We ran HSE06 ΔSCF on r²SCAN geometries on an O atom (neighbours Ga at 1.86 Å (which has 4 O), Zn at 1.99 Å (4 O), In at 2.14 Å (6 O); 2.71 Å from the defect) at an O vacancy (charge 0; the missing O was bonded to 3 In and 1 Zn; nearest metals In at 1.5 Å, In at 2.0 Å, In at 2.4 Å, Zn at 2.5 Å and Zn at 3.1 Å) in a-InGaZnO4 (remark: not checked against measurements; a learned potential made the glass) and found that its core-electron binding energy shift ΔCEBE of O 1s from the O mean in the defect-free film is 0.11 eV.